First-principles data

Pt₇Pd₂ (P3̄1m), (0001) surface, 13.5 Å slab; DFT (LDA); density of states within about 0.2 eV of the Fermi level: 2.141 states/eV per atom
Hf₂CrRh (P4/mmm), (110) surface, 9.0 Å slab; DFT-PBEsol; density of states within about 0.2 eV of the Fermi level: 0.880 states/eV per atom; spin polarisation near the Fermi level: -51.05 %; largest spin moment on one atom: 2.561 μB
ordered Ta₀.₂Nb₀.₈Mo (P4/mmm), (110) surface, 4.5 Å slab; DFT-HSE06; density of states within about 0.2 eV of the Fermi level: 0.910 states/eV per atom
NaFeH₃ (P6₃/mmc), (112̄0) surface, 10.0 Å slab; DFT-PBEsol; density of states within about 0.2 eV of the Fermi level: 0.468 states/eV per atom; spin polarisation near the Fermi level: -66.17 %; largest spin moment on one atom: 1.599 μB
CaY3Bi4 (P2/c), (110) surface, 11.2 Å film; DFT-HSE06 (remark: doubtful); density of states within about 0.2 eV of the Fermi level: 0.491 states/eV per atom
Mg₃La, thin film exposing the (0001) face, slab thickness of about 8 Å; SCAN+rVV10 (remark: doubtful); density of states within about 0.2 eV of the Fermi level: 0.773 states/eV per atom
Cs₂TaF₂Br₄ (C2/m), (110) surface, 18.3 Å slab; DFT-HSE06; density of states within about 0.2 eV of the Fermi level: 0.514 states/eV per atom
Mg₃Y₂ (P4/mmm), (110) surface, 7.9 Å slab; DFT-HSE06; density of states within about 0.2 eV of the Fermi level: 0.800 states/eV per atom
La6In2N (Fm-3m), (111) surface, 5.8 Å film; DFT-HSE06; density of states within about 0.2 eV of the Fermi level: 1.054 states/eV per atom
Zr₅MnSb₂ (I4/mcm), (101) surface, 12.2 Å slab; DFT-r2SCAN; density of states within about 0.2 eV of the Fermi level: 0.811 states/eV per atom; spin polarisation near the Fermi level: 17.15 %; largest spin moment on one atom: 2.723 μB
Pd₄Cu₅ (Immm); TASK; density of states within about 0.2 eV of the Fermi level: 0.390 states/eV per atom
Mg₂Pd₄Sn₃, thin film exposing the (001) face, t_film ≈ 9 Å, surface ∥ parent {0001}_hex, Si replacing the outermost Sn; DFT-PBEsol; density of states within about 0.2 eV of the Fermi level: 0.433 states/eV per atom
Nb₂Pd (Fmmm), (100) surface, 9.0 Å slab; vdW-DF2; density of states within about 0.2 eV of the Fermi level: 1.134 states/eV per atom
Sc₅Sb₄S (I4/mmm); r2SCAN+SOC; density of states within about 0.2 eV of the Fermi level: 0.264 states/eV per atom
La₃RhAl₃Ge₂ (P6̄2m), (101̄0) surface, 6.2 Å slab; DFT-PBEsol (remark: doubtful); density of states within about 0.2 eV of the Fermi level: 0.759 states/eV per atom
MgAuIn (F4̄3m), (110) surface, 6.8 Å slab; TASK; density of states within about 0.2 eV of the Fermi level: 0.490 states/eV per atom
CaMgNi₂In₄ (Amm2), (010) surface, 6.3 Å slab; N12; density of states within about 0.2 eV of the Fermi level: 0.627 states/eV per atom
Ag₆Cu (R3̄), (112̄0) surface, 3.7 Å slab; DFT (LDA); density of states within about 0.2 eV of the Fermi level: 0.291 states/eV per atom
RhCu₅, thin film exposing the (010) face, slab thickness of about 7 Å; DFT-HSE06; density of states within about 0.2 eV of the Fermi level: 0.255 states/eV per atom
Li₂ZnSi (P6₃/mmc), (0001) surface, 12.2 Å slab; DFT-HSE06; density of states within about 0.2 eV of the Fermi level: 0.066 states/eV per atom
TiCrAlC (P-6m2), (11-20) surface, 7.3 Å film; DFT-r2SCAN (remark: doubtful); density of states within about 0.2 eV of the Fermi level: 0.437 states/eV per atom; spin polarisation near the Fermi level: 28.46 %; largest spin moment on one atom: 2.518 μB
TaNb₄CN₄ (I4mm); HSEsol; density of states within about 0.2 eV of the Fermi level: 0.325 states/eV per atom
ordered HfAs₀.₅P₀.₅ (R3̄m), (101̄0) surface, 6.4 Å slab; DFT-PBEsol; density of states within about 0.2 eV of the Fermi level: 0.516 states/eV per atom
Co3Ag3Cu (R3m), (11-20) surface, 5.3 Å film; DFT-r2SCAN; density of states within about 0.2 eV of the Fermi level: 0.515 states/eV per atom; spin polarisation near the Fermi level: -42.97 %; largest spin moment on one atom: 2.109 μB
TiMo (Pmmn), (010) surface, 6.7 Å film; BLYP; density of states within about 0.2 eV of the Fermi level: 1.325 states/eV per atom
Au₂Ag₃, thin film exposing the (0001) face, film thickness ~12 Å, {111}-oriented with respect to the parent cubic axes, Cu in place of the outermost Ag; DFT-HSE06; density of states within about 0.2 eV of the Fermi level: 0.254 states/eV per atom
TiTa₂Ru₄Al, thin film exposing the (110) face, slab thickness of about 9 Å; DFT-PBEsol; density of states within about 0.2 eV of the Fermi level: 0.580 states/eV per atom
NiAu₅Cu₆ (Cmmm), (010) surface, 17.5 Å slab; HISS; density of states within about 0.2 eV of the Fermi level: 0.195 states/eV per atom
LaCoIrGe₂ (I4̄m2), (100) surface, 4.1 Å slab; DFT-r2SCAN; density of states within about 0.2 eV of the Fermi level: 0.758 states/eV per atom
Au2Sb (P63/mmc), (11-20) surface, 6.2 Å film; DFT-PBEsol; density of states within about 0.2 eV of the Fermi level: 0.446 states/eV per atom
Au₇Ag₆ (R3̄m), (101̄1) surface, 9.3 Å slab; DFT-HSE06 (remark: doubtful: the k-mesh, or the interpolation on it, may be too coarse); density of states within about 0.2 eV of the Fermi level: 0.208 states/eV per atom
Au₈Ag (I4/mmm); DFT (LDA); density of states within about 0.2 eV of the Fermi level: 0.277 states/eV per atom